Simulation summary

When tetragonal Rh$_4$ZrSc$_3$SbTe$_3$ [P-42m] (gap: G0W0, wavelength: 365, period: 100, width: 30, height: 150) is calculated with Meep, on r2SCAN with the gap of G₀W₀@r2SCAN, the wire-grid extinction ratio at 365 nm is 38.5 dB and the wire-grid transmittance at 365 nm is 63 %.
When orthorhombic SnBi$_2$S$_4$ [Pnma] is calculated with Meep, on r2SCAN with the gap of HSE06, the wire-grid extinction ratio at 365 nm is 64.4 dB and the wire-grid transmittance at 365 nm is 57 %.
When perovskite-type YRh3B [Pm-3m] is calculated with Meep, on r2SCAN+rVV10, the wire-grid extinction ratio at 365 nm is 25.7 dB and the wire-grid transmittance at 365 nm is 66 %.
When Sc4Hf2Tc3Al3 [P-3m1] is calculated with Meep, on r2SCAN, the wire-grid extinction ratio at 365 nm is 37.3 dB and the wire-grid transmittance at 365 nm is 65 %.
When hexagonal NiW$_4$P$_5$ [P6$_3$/mmc] is calculated with Meep, on r2SCAN, the wire-grid extinction ratio at 365 nm is 34.1 dB and the wire-grid transmittance at 365 nm is 64 %.
We ran Meep, on r2SCAN on tetragonal Al$_3$Ga$_3$OsRu$_2$ [P4/nmm] and found that its wire-grid extinction ratio at 365 nm is 64.3 dB and its wire-grid transmittance at 365 nm is 57 %.
We ran Meep, on r2SCAN on cubic IrRuHfSc [F-43m] and found that its wire-grid extinction ratio at 365 nm is 33.7 dB and its wire-grid transmittance at 365 nm is 64 %.
We ran Meep, on r2SCAN on tetragonal BiSnCo$_2$Hf$_2$ [P-4m2] and found that its wire-grid extinction ratio at 365 nm is 43.8 dB and its wire-grid transmittance at 365 nm is 62 %.
When SrMgZnSb2 [P3m1] (gap: G0W0, wavelength: 365, period: 100, width: 30, height: 150) is calculated with Meep, on r2SCAN with the gap of G₀W₀@r2SCAN, the wire-grid extinction ratio at 365 nm is 44.5 dB and the wire-grid transmittance at 365 nm is 55 %.
When hexagonal Ti$_2$HfO$_3$ [P-6] is calculated with Meep, on r2SCAN+U with the gap of HSE06, the wire-grid extinction ratio at 365 nm is 21.6 dB and the wire-grid transmittance at 365 nm is 65 %.
When monoclinic ordered Sb$_2$Te$_{0.5}$Se$_{2.5}$ [P2$_1$/m] is calculated with Meep, on r2SCAN+rVV10 with the gap of HSE06, the wire-grid extinction ratio at 365 nm is 40.9 dB and the wire-grid transmittance at 365 nm is 64 %.
When trigonal Al$_3$CuIr [P3m1] is calculated with Meep, on r2SCAN, the wire-grid extinction ratio at 365 nm is 29.8 dB and the wire-grid transmittance at 365 nm is 65 %.
When tetragonal Th$_2$PbO$_2$ [I4/mmm] is calculated with Meep, on r2SCAN, the wire-grid extinction ratio at 365 nm is 25.8 dB and the wire-grid transmittance at 365 nm is 65 %.
We ran Meep, on r2SCAN on hexagonal AlZnY [P6$_3$/mmc] and found that its wire-grid extinction ratio at 365 nm is 30.7 dB and its wire-grid transmittance at 365 nm is 65 %.
We ran Meep, on r2SCAN on tetragonal MgBaSi [P4/nmm] and found that its wire-grid extinction ratio at 365 nm is 34.3 dB and its wire-grid transmittance at 365 nm is 65 %.
We ran Meep, on r2SCAN on hexagonal OsW$_2$N [P6$_3$/mmc] and found that its wire-grid extinction ratio at 365 nm is 51.3 dB and its wire-grid transmittance at 365 nm is 54 %.